Formula & System & Functional & ¹⁷O Fermi contact term [MHz] & Uniaxial hyperfine constant b of the oxygen-17 nucleus (A∥ = a + 2b) [MHz] & Spin density integrated over the atom's Voronoi cell [electrons] & PAW-sphere s spin population of the atom [electrons] & p-orbital spin population in the atom's PAW sphere [electrons] \\
\hline
monoclinic HfO2 & Ti dopant on a Hf site complexed with a S dopant on an O site, charge -2, spin 1, on the O site with 3 Hf at a mean 2.08 Å, about C1 symmetry, nucleus: O with 3 Hf at 2.10 to 2.19 Å and 1 Ti at 2.28 Å, 2.28 Å from the atom with the most spin & hybrid DFT (HSE06) & 1.87 & -0.57 & 0.028 & -0.001 & -0.001 \\